First-principles data

ωB97M-V//ωB97X-D3(BJ) gives gaseous LaCl3(NMe3) (name: trichloro(trimethylamine)lanthanum) a La 5d share of the extra electron's orbital in the relaxed anion of 46 %, a La 6s share of the extra electron's orbital in the relaxed anion of 33 %, a share of the extra electron's orbital in the relaxed anion that lies outside the free atoms' occupied shells of 16 % and a root-mean-square radius of the extra electron's orbital in the relaxed anion of 2.5 Å.